Simulation summary

| compound | case | functional | remark | result |
|---|---|---|---|---|
| interstitial H in loosely packed, low-density amorphous InGaZnO4 (5.53 g/cm³) | sample #2, 168 atoms | r2SCAN + transition-state theory | a learned potential made the glass; the activation energy is too high, to judge by measurements | diffusion activation energy of the defect (charge state +1, 100–400 °C) 1.27 eV; common logarithm of the pre-exponential diffusion constant D₀ in cm² s⁻¹, charge state +1, 100 to 400 °C -2.0 |
| dried non-crystalline SiO2 with strained, surface-exposed Si and free OH at an areal density of 1.4 nm⁻² | C atom (bonded to H, 2 C and Hf; one of 8 alike) of intact adsorbed Hf(MeCp)2Me(OMe), at a coverage of 0.69/nm² | r2SCAN on r2SCAN+rVV10 geometries | one small patch, and a learned potential made the glass; the surface is metastable, as it has a lower form | ground-state q_Bader(C) -0.23 e; final-state Bader charge of C, including the core-hole charge -1.30 e; Bader electrons gained by the adsorbate upon core-hole creation (overestimates the charge transfer) 0.08; CLS_max − CLS_min for C 1s over like atoms (initial state) 0.25 eV |